First-principles data

crystal & space group & theory & formation energy from the elements [eV/atom] \\
\hline
AcCu$_2$NaF$_8$ & I422, #97 & r2SCAN & -2.92 \\
MgTaPd6 & P4/mmm & r2SCAN & -0.55 \\
TlCoNbS3 & P21/m & r2SCAN & -0.85 \\
RhZr$_2$ & I4/mmm, #139 & r2SCAN & -0.59 \\
PtCrMo$_2$N & P4/mmm, #123 & r2SCAN & -0.32 \\
SrRa$_5$S$_6$ & C2/m, #12 & r2SCAN+rVV10 & -2.30 \\
SrBaH$_2$Cl$_2$ & P4mm, #99 & r2SCAN & -1.83 \\
HgAtF & P$\bar{1}$, #2 & r2SCAN+rVV10 & -0.91 \\
GaPt$_5$ & C2/m, #12 & r2SCAN & -0.27 \\
AuCsI$_4$ & C2/c, #15 & r2SCAN+rVV10 & -0.67 \\
AuPd$_3$Sc$_4$ & R$\bar{3}$m, #166 & r2SCAN & -0.89 \\
In$_2$PdEu & Cmcm, #63 & r2SCAN & -0.72 \\